First-principles data

Calculations on AlCdInSe3Te [P1, triclinic] (+3.6% uniaxial strain along [100]) with DFT (r2SCAN) yield a unit-cell edge length a of 6.099 angstrom, a b of 5.892 angstrom, a unit-cell parameter c of 7.070 angstrom, a D_calc of 4.959 g cm⁻³, a mean NN distance of 2.510 angstrom and a shortest bond length from Al to its first coordination sphere of 2.409 angstrom.